Simulation summary

With revM11, we obtain for Tl2TeS4 (I4/m) a calculated VBM–CBM gap of 6.31 eV.